Calculated properties

crystal; space group; case; functional; remark; result
Re; P63/mmc; interstitial F, under 1 bar of F2, if no compound forms; DFT-r2SCAN; not checked against measurements; "log10 of the solubility in F atoms per host atom (100 °C) -28.7; log10 of the solubility in F atoms per host atom (400 °C) -17.9; log10 of the solubility in F atoms per host atom (800 °C) -12.9"
ordered Hf0.5Zr0.5O2; Pc; Si-vacancy pair (Si_Hf–V_O), polar orthorhombic phase, Hf and Zr in alternate (001) planes, charge -1, spin 1/2, on the O site with 2 Hf and 1 Zr at a mean 2.11 Å, about C1 symmetry, nucleus: O with 1 Si at 1.72 Å and 2 Zr at 2.09 to 2.22 Å, 1.72 Å from the atom with the most spin; DFT-HSE06; -; "isotropic ¹⁷O hyperfine coupling a -6.60 MHz; axial ¹⁷O hyperfine coupling b (A∥ = a + 2b) -4.13 MHz; quadrupole coupling eQVzz/h of ¹⁷O -3.46 MHz; field-gradient asymmetry η 0.77; net spin on the atom (in its Voronoi cell) 0.043 electrons; net s spin on the atom (in its PAW sphere) 0.001 electrons"